Calculated properties

1. HfSn3Se6S2, sheet, +0.75% biaxial strain in its plane: r²SCAN E_vac − E_VBM 6.6 eV
2. LiGaSSe, sheet, on the lattice of InGaSSe: LDA (remark: doubtful) E_vac − E_VBM 6.1 eV